{"compound": "an O vacancy near the interface of amorphous SiO2 on β-Ga2O3(010)", "system": "5.3 Å into the β-Ga2O3 from interface 1, at a site bonded to 3 Ga", "method": "TASK", "remark": "one site in one model; the same calculation in HSE06 missed its lab check", "disproportionation energy U_eff for 2 D^q → D^(q+1) + D^(q−1), q = +1 [eV]": -0.46}